Simulation summary

r²SCAN run on Sr2GeAsSb in P-1, no. 2 finished: cell volume per atom = 32.1 Å³/atom
GGA-PBEsol run on intermetallic TiNb2Ru3 in P4/mmm, no. 123, (110)-oriented surface, 8.6 Å film finished: electron work function = 4.53 eV
GGA-PBEsol run on Ca2Pd3Si in R-3m, neutral Pd vacancy, 24-atom cell finished: electronic DOS in a window of about ±0.4 eV centered on the Fermi energy = 0.375 states/eV per atom
r²SCAN run on intermetallic Ca4RhAg3 in R-3m, no. 166, (10-10)-oriented surface, 5.8 Å film finished: electron work function = 2.92 eV
r²SCAN+rVV10 run on TiTaCr4 in F-43m, Nb substituting for Ti, 1 in 4 finished: electronic DOS in a window of about ±0.4 eV centered on the Fermi energy = 0.738 states/eV per atom
GAM run on intermetallic Sc4Rh2PdZn in R-3m, no. 166, neutral Rh-on-Pd antisite defect, 32-atom cell finished: electronic DOS in a window of about ±0.4 eV centered on the Fermi energy = 0.663 states/eV per atom
WC run on HfGe (hafnium germanide) in Fm-3m, no. 225, (001)-oriented surface, 21.5 Å film finished: electron work function = 4.40 eV
r²SCAN+rVV10 run on CaHOF in Pmn21, no. 31, (100)-oriented surface, 7.0 Å film finished: IP = 6.31 eV
optB88-vdW run on KZrTe2 (potassium zirconium telluride) in R3m, no. 160, (11-20)-oriented surface, 4.1 Å film (remark: doubtful: the cell's symmetry or starting geometry may have kept it from a lower structure) finished: electronic DOS in a window of about ±0.2 eV centered on the Fermi energy = 1.018 states/eV per atom
GGA-PBEsol run on intermetallic Mg5Zr4 in I4/mmm, no. 139, (100)-oriented surface, 9.8 Å film finished: surface energy γ = 1.09 J/m2
HSE run on La2PdCuGe2 (lanthanum palladium copper germanide) in P-6m2, no. 187 finished: computed electronic band gap = 0.00 eV
PET-OMat-S (machine-learned potential) run on TaNb14Sb (tantalum niobium antimonide) in P4/mmm, no. 123, neutral Nb monovacancy (site 1 of 5), 32-atom cell, from the pure elements finished: defect formation enthalpy ΔHf = 2.70 eV